With HSE06, we obtain for the magnesium indium selenide Mg₂In₂Se₅ (P-3m1) a calculated lowest direct bandgap of 1.45 eV, a calculated fundamental gap including spin–orbit effects of 1.31 eV and a calculated smallest same-k valence-to-conduction gap with SOC of 1.31 eV.